Within PET-MAD-S 1.6 (machine-learned potential), NbP2Ta (space group Imm2, orthorhombic) is found to have an atomic volume of 15.8 A^3/atom.

TiSiC2 (space group P3m1) (+0.75% biaxial strain in the (0001) plane) was studied in DFT (PBEsol) (remark: doubtful), where its static dielectric constant ε_0 equals 23.0.

Within PBE+D3, Cd3Zn3S5Se (space group P3m1) is found to have a computed minimum direct energy gap of 1.244 eV.

Within DFT (PBEsol), CaMgSe8Te2 (space group I-4, tetragonal) (4 GPa) is found to have a density of electronic states g(E) within roughly 0.4 eV on either side of the Fermi level of 0.430 states/eV per atom.